{"formula": "reaction of adsorbed (CH₃)₂NNH₂ with adsorbed O to give adsorbed CH₃N(CH₂)NH₂ and adsorbed OH on Ru(0001) pre-covered with 9.8 O atoms per nm²", "case": "slab cell with a surface area of 1.02 nm²", "xc": "rev-vdW-DF2", "C-H separation at the saddle point for the dissociating bond [angstrom]": 1.71, "transition-state H–O distance for the bond being formed [angstrom]": 1.04, "magnitude of the TS imaginary frequency with the slab atoms held fixed [1/cm]": 96, "Bader charge on the adsorbate in the transition state (net) [e]": 0.05, "ZPE difference between transition state and initial state [eV]": -0.14}
{"formula": "amorphous Ga-Zn oxide (Ga:Zn = 1:2)", "case": "Zn atom (bonded to 4 O; 2.98 Å from the defect) at interstitial H (charge -1; as H on metal; nearest metals Ga at 1.6 Å, Ga at 2.4 Å, Zn at 3.0 Å, Zn at 3.2 Å and Zn at 3.3 Å)", "xc": "HSE06 on r²SCAN geometries", "remark": "such values missed their lab check; a learned potential made the glass; usually not the lowest form at this charge; includes a lasting rearrangement of the glass", "⁶⁷Zn quadrupole coupling C_Q (eQV_zz/h) [MHz]": 16.2}